MgCu6Ga6 [Immm] by r2SCAN => plasma frequency 5.56 eV, rms Fermi velocity 7.50 ×10⁵ m/s, resistivity times mean free path 12.6 ×10⁻¹⁶ Ω m², lowest plasma frequency 5.36 eV, highest plasma frequency 5.70 eV, resistivity times mean free path along best axis 11.9 ×10⁻¹⁶ Ω m²
Hf4Ru3Pd [Pmmm] by r2SCAN => plasma frequency 4.62 eV, rms Fermi velocity 4.76 ×10⁵ m/s, resistivity times mean free path 11.9 ×10⁻¹⁶ Ω m², lowest plasma frequency 4.41 eV, highest plasma frequency 4.98 eV, resistivity times mean free path along best axis 10.4 ×10⁻¹⁶ Ω m²
LaY5Al6 [Immm] by r2SCAN => plasma frequency 3.39 eV, rms Fermi velocity 5.53 ×10⁵ m/s, resistivity times mean free path 25.9 ×10⁻¹⁶ Ω m², lowest plasma frequency 3.24 eV, highest plasma frequency 3.58 eV, resistivity times mean free path along best axis 23.8 ×10⁻¹⁶ Ω m²
W2CrAl [Immm] by r2SCAN => plasma frequency 2.50 eV, rms Fermi velocity 3.63 ×10⁵ m/s, resistivity times mean free path 31.0 ×10⁻¹⁶ Ω m², lowest plasma frequency 2.06 eV, highest plasma frequency 2.95 eV, resistivity times mean free path along best axis 23.8 ×10⁻¹⁶ Ω m²
LiYbCu2P2 [P-3m1] by r2SCAN => plasma frequency 2.74 eV, rms Fermi velocity 2.32 ×10⁵ m/s, resistivity times mean free path 19.7 ×10⁻¹⁶ Ω m², lowest plasma frequency 2.49 eV, highest plasma frequency 2.85 eV, resistivity times mean free path along best axis 19.6 ×10⁻¹⁶ Ω m²
Ca2Y [P-3m1] by r2SCAN => plasma frequency 2.25 eV, rms Fermi velocity 2.47 ×10⁵ m/s, resistivity times mean free path 26.3 ×10⁻¹⁶ Ω m², lowest plasma frequency 2.22 eV, highest plasma frequency 2.31 eV, resistivity times mean free path along best axis 21.5 ×10⁻¹⁶ Ω m²
ZnTi4N2S [P-6m2] by r2SCAN => plasma frequency 2.81 eV, rms Fermi velocity 2.75 ×10⁵ m/s, resistivity times mean free path 18.6 ×10⁻¹⁶ Ω m², lowest plasma frequency 2.31 eV, highest plasma frequency 3.02 eV, resistivity times mean free path along best axis 15.6 ×10⁻¹⁶ Ω m²
Hf3Rh4Al [P4/mmm] by r2SCAN => plasma frequency 4.89 eV, rms Fermi velocity 5.08 ×10⁵ m/s, resistivity times mean free path 10.8 ×10⁻¹⁶ Ω m², lowest plasma frequency 2.90 eV, highest plasma frequency 5.63 eV, resistivity times mean free path along best axis 8.46 ×10⁻¹⁶ Ω m²
Ti4GaSi7 [I-4m2] by r2SCAN => plasma frequency 2.59 eV, rms Fermi velocity 3.72 ×10⁵ m/s, resistivity times mean free path 29.2 ×10⁻¹⁶ Ω m², lowest plasma frequency 1.78 eV, highest plasma frequency 2.91 eV, resistivity times mean free path along best axis 23.5 ×10⁻¹⁶ Ω m²
Nb4Rh3Ir [Pmmm] by r2SCAN => plasma frequency 6.95 eV, rms Fermi velocity 6.13 ×10⁵ m/s, resistivity times mean free path 6.65 ×10⁻¹⁶ Ω m², lowest plasma frequency 6.17 eV, highest plasma frequency 7.32 eV, resistivity times mean free path along best axis 6.03 ×10⁻¹⁶ Ω m²
CoRh2Te4 [C2/m] by r2SCAN => plasma frequency 2.35 eV, rms Fermi velocity 4.30 ×10⁵ m/s, resistivity times mean free path 40.0 ×10⁻¹⁶ Ω m², lowest plasma frequency 1.62 eV, highest plasma frequency 3.08 eV, resistivity times mean free path along best axis 22.0 ×10⁻¹⁶ Ω m²
La5Ga2Sb [I4/mcm] by r2SCAN => plasma frequency 1.68 eV, rms Fermi velocity 2.09 ×10⁵ m/s, resistivity times mean free path 39.6 ×10⁻¹⁶ Ω m², lowest plasma frequency 1.56 eV, highest plasma frequency 1.91 eV, resistivity times mean free path along best axis 32.0 ×10⁻¹⁶ Ω m²
VNiAl [Cmcm] by r2SCAN => plasma frequency 3.49 eV, rms Fermi velocity 2.51 ×10⁵ m/s, resistivity times mean free path 11.3 ×10⁻¹⁶ Ω m², lowest plasma frequency 2.99 eV, highest plasma frequency 4.01 eV, resistivity times mean free path along best axis 8.43 ×10⁻¹⁶ Ω m²
ZrTa5 [Cmmm] by r2SCAN => plasma frequency 6.57 eV, rms Fermi velocity 4.56 ×10⁵ m/s, resistivity times mean free path 5.61 ×10⁻¹⁶ Ω m², lowest plasma frequency 5.89 eV, highest plasma frequency 7.64 eV, resistivity times mean free path along best axis 4.15 ×10⁻¹⁶ Ω m²
MoRh5Ga4 [P4/mmm] by r2SCAN => plasma frequency 4.51 eV, rms Fermi velocity 5.01 ×10⁵ m/s, resistivity times mean free path 14.8 ×10⁻¹⁶ Ω m², lowest plasma frequency 4.23 eV, highest plasma frequency 4.64 eV, resistivity times mean free path along best axis 14.4 ×10⁻¹⁶ Ω m²
LaY2Ga4 [Immm] by r2SCAN => plasma frequency 2.87 eV, rms Fermi velocity 3.70 ×10⁵ m/s, resistivity times mean free path 23.9 ×10⁻¹⁶ Ω m², lowest plasma frequency 2.06 eV, highest plasma frequency 3.70 eV, resistivity times mean free path along best axis 15.0 ×10⁻¹⁶ Ω m²
Co3RuSb8 [P2/m] by r2SCAN => plasma frequency 2.36 eV, rms Fermi velocity 4.63 ×10⁵ m/s, resistivity times mean free path 41.9 ×10⁻¹⁶ Ω m², lowest plasma frequency 1.12 eV, highest plasma frequency 3.62 eV, resistivity times mean free path along best axis 17.8 ×10⁻¹⁶ Ω m²
Ca8Cu2Ga [Cm] by r2SCAN => plasma frequency 2.19 eV, rms Fermi velocity 3.12 ×10⁵ m/s, resistivity times mean free path 33.9 ×10⁻¹⁶ Ω m², lowest plasma frequency 1.98 eV, highest plasma frequency 2.29 eV, resistivity times mean free path along best axis 31.5 ×10⁻¹⁶ Ω m²
FeCo5 [Cmmm] by r2SCAN => plasma frequency 7.02 eV, rms Fermi velocity 6.11 ×10⁵ m/s, resistivity times mean free path 7.70 ×10⁻¹⁶ Ω m², lowest plasma frequency 6.82 eV, highest plasma frequency 7.13 eV, resistivity times mean free path along best axis 7.10 ×10⁻¹⁶ Ω m²
UAu2 [P6/mmm] by r2SCAN => plasma frequency 2.76 eV, rms Fermi velocity 3.98 ×10⁵ m/s, resistivity times mean free path 31.3 ×10⁻¹⁶ Ω m², lowest plasma frequency 2.36 eV, highest plasma frequency 3.43 eV, resistivity times mean free path along best axis 20.7 ×10⁻¹⁶ Ω m²
Sr2RhPdN [P4/mmm] by r2SCAN => plasma frequency 4.08 eV, rms Fermi velocity 6.16 ×10⁵ m/s, resistivity times mean free path 19.6 ×10⁻¹⁶ Ω m², lowest plasma frequency 1.45 eV, highest plasma frequency 6.77 eV, resistivity times mean free path along best axis 7.48 ×10⁻¹⁶ Ω m²
Zr3C2P [P63/mmc] by r2SCAN => plasma frequency 3.99 eV, rms Fermi velocity 6.05 ×10⁵ m/s, resistivity times mean free path 18.8 ×10⁻¹⁶ Ω m², lowest plasma frequency 1.78 eV, highest plasma frequency 4.72 eV, resistivity times mean free path along best axis 13.4 ×10⁻¹⁶ Ω m²
Ba5Sr2In5 [R-3m] by r2SCAN => plasma frequency 1.64 eV, rms Fermi velocity 2.45 ×10⁵ m/s, resistivity times mean free path 49.1 ×10⁻¹⁶ Ω m², lowest plasma frequency 1.57 eV, highest plasma frequency 1.67 eV, resistivity times mean free path along best axis 47.6 ×10⁻¹⁶ Ω m²
TaRh5In4 [P4/mmm] by r2SCAN => plasma frequency 4.43 eV, rms Fermi velocity 5.01 ×10⁵ m/s, resistivity times mean free path 14.5 ×10⁻¹⁶ Ω m², lowest plasma frequency 4.11 eV, highest plasma frequency 4.99 eV, resistivity times mean free path along best axis 13.4 ×10⁻¹⁶ Ω m²
NbCo [Pnma] by r2SCAN => plasma frequency 2.04 eV, rms Fermi velocity 2.30 ×10⁵ m/s, resistivity times mean free path 30.0 ×10⁻¹⁶ Ω m², lowest plasma frequency 1.71 eV, highest plasma frequency 2.38 eV, resistivity times mean free path along best axis 25.5 ×10⁻¹⁶ Ω m²
LaPd2ZnAl [P4/nmm] by r2SCAN => plasma frequency 4.58 eV, rms Fermi velocity 5.28 ×10⁵ m/s, resistivity times mean free path 13.1 ×10⁻¹⁶ Ω m², lowest plasma frequency 3.56 eV, highest plasma frequency 5.02 eV, resistivity times mean free path along best axis 10.7 ×10⁻¹⁶ Ω m²
Pu3CSb [Pm-3m] by r2SCAN => plasma frequency 1.84 eV, rms Fermi velocity 1.13 ×10⁵ m/s, resistivity times mean free path 27.5 ×10⁻¹⁶ Ω m², spin polarisation of current -41 %
Y2AgIn [Fm-3m] by r2SCAN => plasma frequency 2.91 eV, rms Fermi velocity 3.65 ×10⁵ m/s, resistivity times mean free path 22.0 ×10⁻¹⁶ Ω m²
MgZr4Co2In4 [P2/m] by r2SCAN => plasma frequency 2.46 eV, rms Fermi velocity 2.98 ×10⁵ m/s, resistivity times mean free path 26.4 ×10⁻¹⁶ Ω m², lowest plasma frequency 1.80 eV, highest plasma frequency 3.14 eV, resistivity times mean free path along best axis 17.7 ×10⁻¹⁶ Ω m²
LaPd2Sn3 [Pbcm] by r2SCAN => plasma frequency 3.36 eV, rms Fermi velocity 5.31 ×10⁵ m/s, resistivity times mean free path 24.5 ×10⁻¹⁶ Ω m², lowest plasma frequency 2.35 eV, highest plasma frequency 3.80 eV, resistivity times mean free path along best axis 19.8 ×10⁻¹⁶ Ω m²
NbCoNiGa [F-43m] by r2SCAN => plasma frequency 1.39 eV, rms Fermi velocity 1.39 ×10⁵ m/s, resistivity times mean free path 45.1 ×10⁻¹⁶ Ω m²
NdZn11 [I41/amd] by r2SCAN => plasma frequency 3.78 eV, rms Fermi velocity 6.10 ×10⁵ m/s, resistivity times mean free path 23.1 ×10⁻¹⁶ Ω m², lowest plasma frequency 3.54 eV, highest plasma frequency 4.22 eV, resistivity times mean free path along best axis 19.8 ×10⁻¹⁶ Ω m²